Simulation summary

r2SCAN on HSE06 geometries predicts that substitutional Zr on the Hf site next to substitutional Ti on the Hf site in ferroelectric orthorhombic hafnium oxide (charge -1, spin 1/2, about C1 symmetry, nucleus: Ti with 7 O at 2.03 to 2.39 Å, part of the defect and with the most spin) (remark: not checked against measurements; the electron may be partly the host's own) has an e²qQ/h of ⁴⁷Ti of 54.2 MHz.

DD-PBE0 on HSE06 geometries gives substitutional Ni on the Ti site in anatase (titanium dioxide) (charge +1, spin 1/2, about Cs symmetry, nucleus: Ti with 6 O at 1.87 to 2.39 Å, 2.39 Å from the atom with the most spin) (remark: not checked against measurements; a lower, rearranged state exists) an e²qQ/h of ⁴⁷Ti of 32.7 MHz.

hybrid DFT (HSE06) gives Ti on Si's site next to interstitial N in 4H-SiC (space group P63mc) (4H polytype, charge 0, spin 1/2, on the quasi-cubic site of Si, about Cs symmetry, nucleus: Ti with 1 N at 1.92 Å and 4 C at 2.01 to 2.06 Å, part of the defect, 1.92 Å from the atom with the most spin) (remark: not checked against measurements) an e²qQ/h of ⁴⁷Ti of -50.4 MHz and an electric field gradient asymmetry parameter of 0.01.

hybrid DFT (HSE06) predicts that substitutional Ti on the Hf site next to substitutional Al on the Hf site in ordered Hf0.5Zr0.5O2 (space group Pc) (polar orthorhombic phase, Hf and Zr in alternate (001) planes, charge 0, spin 1/2, about C1 symmetry, nucleus: Ti with 7 O at 1.84 to 2.71 Å, part of the defect, 2.71 Å from the atom with the most spin) (remark: not checked against measurements; a lower, rearranged state exists) has an e²qQ/h of ⁴⁷Ti of 47.1 MHz and an electric field gradient asymmetry parameter of 0.33.

r2SCAN on HSE06 geometries gives substitutional Ti on the Al site next to substitutional C on the N site in aluminum nitride (AlN) (charge -1, spin 1/2, about Cs symmetry, nucleus: Ti with 1 C at 1.93 Å and 3 N at 2.02 to 2.10 Å, part of the defect and with the most spin) (remark: not checked against measurements; the sign means little, as η is near 1) an e²qQ/h of ⁴⁷Ti of -30.6 MHz.

PBEsol on HSE06 geometries predicts that Co on Ti's site in tetragonal SrTiO3 (space group I4/mcm) (charge +1, spin 1, about C1 symmetry, nucleus: Ti with 6 O at 1.84 to 2.11 Å, 3.96 Å from the atom with the most spin) (remark: not checked against measurements; a lower, rearranged state exists; some of the distortion may be the host's own) has an e²qQ/h of ⁴⁷Ti of 13.7 MHz.

PBEsol on HSE06 geometries gives substitutional Zn on the Ga site next to substitutional Ti on the Ga site in monoclinic gallium oxide (charge +1, spin 1/2, on the Ga site with 4 O at a mean 1.84 Å and the Ga site with 6 O at a mean 2.00 Å, about C1 symmetry, nucleus: Ti with 6 O at 1.81 to 2.14 Å, part of the defect, 4.65 Å from the atom with the most spin) (remark: not checked against measurements) an e²qQ/h of ⁴⁷Ti of 28.7 MHz.

r2SCAN on HSE06 geometries predicts that Ti on Ga's site in zinc-blende GaAs (space group F-43m) (charge 0, spin 1/2, about D2d symmetry, nucleus: Ti with 4 As at 2.51 to 2.52 Å, part of the defect and with the most spin) (remark: not checked against measurements) has an e²qQ/h of ⁴⁷Ti of 31.2 MHz.

PBEsol on HSE06 geometries gives substitutional Ti on the Zr site next to substitutional Si on the Zr site in baddeleyite (zirconia) (charge -1, spin 1/2, about C1 symmetry, nucleus: Ti with 7 O at 2.01 to 2.37 Å and 1 Si at 2.84 Å, part of the defect and with the most spin) (remark: not checked against measurements) an e²qQ/h of ⁴⁷Ti of -38.9 MHz.